First-principles data

compound  space group  system  functional  result
SbF$_4$  Cm, No. 8  -  HSE06  computed electronic band gap 3.54 eV
AgHgSI  Pna2$_1$, No. 33  -  r²SCAN+rVV10  computed electronic band gap 1.80 eV
NbNiB$_2$  Pnma, No. 62  (101) slab, without spin polarization  r2SCAN  surface energy per unit area 3.08 J/m2
In2N  P3m1  -  a learned potential, which relaxed it where DFT didn't  MLIP equilibrium volume V$_0$ 19.14 A^3/atom; formation energy after relaxation with a machine-learned potential only 0.055 eV per atom; energy above hull after MLIP-only relaxation 80 meV per atom